Formula & Case & Theory & Remark & Total energy minus that of the polar form [meV per 4-atom cell] \\
\hline
PbSnSSe monolayer of the SnS structure type whose top side carries Sn and Se and whose bottom side carries Pb and S & diagonally polarized form, fully relaxed & r2SCAN+rVV10 & not checked against measurements & 1.25 \\